Calculated properties

At the r²SCAN+rVV10 level, orthorhombic K2SO4(100) covered by H-phase Ti2AlN(0001) (remark: this method failed a lab check: work of separation) shows a work of separation of 0.528 J/m2.